First-principles data

Task: estimate the HSE06@PBE result for GaBNP (space group P-6m2) (+2.4% uniaxial strain along [11-20]).
Answer: calculated band gap E_g 0.63 eV

Task: estimate the GFN1-xTB (tight binding) result for ordered Ge0.25Si0.75 (space group P3m1) (-2.4% biaxial strain in the (0001) plane).
Answer: wavenumber of the lowest-lying optical phonon at the Brillouin zone centre (negative if imaginary) 73.82 cm^-1

Task: estimate the PET-OMat-S (machine-learned potential) result for Pt3Fe intermetallic (space group Pm-3m) (on the lattice of Pt3Sn).
Answer: speed of sound (longitudinal, polycrystalline) 3.557 km s⁻¹, polycrystalline transverse sound velocity 1.752 km s⁻¹ and θ_D^el 229.0 K

Task: estimate the GFN1-xTB (tight binding) result for MoRu11 intermetallic (space group R32).
Answer: average volume per atom 14.5 A^3/atom

Q: What does vdW-DF-C09 give for MgSiN2 (space group R3m)?
A: The formation enthalpy is -1.13 eV per atom.

Task: estimate the PET-OMat-S (machine-learned potential) result for Sr3PBi (space group P-6m2).
Answer: Hill-averaged shear modulus G_H 5.58 GPa, polycrystalline Young's modulus (Hill) 15.56 GPa, c11 33.15 GPa, c12 30.49 GPa, c13 9.93 GPa and c33 53.60 GPa

Q: What does DFT (PBE) give for bcc Fe (space group Im-3m)?
A: The bulk modulus is 197 GPa.
When Fe (Im-3m) is measured, the bulk modulus is 168 GPa (α, 300 K).

Q: What does PW91 give for the potassium tin chloride K2SnCl6 (space group Fm-3m) (+2.4% uniaxial strain along [110])?
A: The average electron effective mass is 0.53 m0.

Q: What does DFT (PBE) give for the strontium titanium tin oxide Sr2TiSnO6 (space group Pmm2)?
A: The formation enthalpy is -2.64 eV per atom.

Q: What does WC give for SiC (space group Pmma)?
A: The electronic density of states near the Fermi level (within about 0.2 eV) is 0.190 states/eV per atom.

Task: estimate the DFT (PBEsol) result for dolomite-type CaB2SnO6 (at 6 GPa).
Answer: wavenumber of the lowest-lying optical phonon at the Brillouin zone centre (negative if imaginary) 158.7 cm^-1, direction-averaged optical dielectric constant 3.340, static refractive index n(0) averaged over directions 1.827 and refractive index difference n_e − n_o -0.141
Experimentally, CaB2SnO6 (nordenskioldine, R-3) at ambient pressure has a size of the birefringence of 0.118. Experimentally, CaB2SnO6 (nordenskiöldine, R-3) at ambient pressure has a refractive index of 1.778 (at 589 nm, in the basal plane).

Q: What does RPBE give for RhNiAl2 intermetallic (space group P4/mmm) (at 6 GPa)?
A: The electronic density of states near the Fermi level (within about 0.2 eV) is 0.421 states/eV per atom and the mean Fermi velocity ⟨v_F⟩ is 4.746 10⁵ m/s.

Q: What does DFT (PBE) give for Tl2InBi3 intermetallic (space group P-3m1)?
A: The electronic density of states near the Fermi level (within about 0.2 eV) is 0.537 states/eV per atom.

Q: What does PBE+D3(BJ) give for ordered In0.75Ga0.25Se (space group Pm) (-2.4% uniaxial strain along [100])?
A: The length of lattice vector a is 6.717 Å, the b lattice parameter is 3.993 Å, the lattice parameter c is 16.56 Å, the density ρ is 5.458 g/cm³, the avg. NN distance r_NN is 2.580 Å and the shortest Se nearest-neighbour distance is 2.470 Å.

Task: estimate the SCAN result for ordered Hf0.6Zr0.4C (space group R-3m) (+2% uniaxial strain along [0001], other dimensions held).
Answer: electronic density of states near the Fermi level (within about 0.2 eV) 0.130 states/eV per atom

Task: estimate the PBE+D3 result for BaCu2S2 (space group I4/mmm) (remark: without LO-TO splitting).
Answer: highest Γ-point phonon frequency 290 cm^-1